DFT results

According to r2SCAN meta-GGA, a (100)-oriented FeCoPt2 surface (I4/mmm, #139) (3.8-Å-thick slab) has a vacuum work function of 5.02 eV.

At the vdW-DF-cx level, NbPt2 (I4/mmm, #139) (remark: doubtful: it includes the strain energy of another functional's geometry) shows a formation energy from the elements of -0.69 eV per atom.